First-principles data

formula; symmetry; case; method; remark; result
CdF₂; -; ultrathin sheet, +3.2% uniaxial strain along the shortest lattice vector, other dimensions fixed; r2SCAN; without LO-TO splitting; highest optical phonon frequency at Γ 317 cm-1
triclinic HfZrSi₂N₄O₂; P1; -; SevenNet-l3i5+D3(BJ) (machine-learned potential); without LO-TO splitting; highest optical phonon frequency at Γ 963 cm-1
orthorhombic Ta₂O₅; Pmm2; -0.5% axial strain in the [001] direction; PBEsol; -; "harmonic average of the effective mass of holes over crystal directions 1.850 m_0; E(ε) − E(0) 0.345 meV per atom; uniaxial normal stress (compression negative) -1.628 GPa"
tetragonal Pb₂HfSnO₆; I4/m; -; PBEsol; -; calculated direct band gap 2.390 eV
LiH2N; P42/ncm; -; LDA; doubtful: it includes the strain energy of another functional's geometry; E − E(I-4) 15.20 meV per atom
MoReS2Te2; P-6m2; -; r2SCAN+D3(BJ)-ATM+SOC; -; calculated energy gap 0.00 eV
trigonal PtTeSe; P3m1; -; WC; -; "DOS within ~0.2 eV of EF 0.345 states/eV per atom; Fermi-surface average of vF 5.087 10⁵ m/s"
trigonal TiMo₃N₄; P-3m1; -; PBE; -; heat of formation -0.69 eV atom⁻¹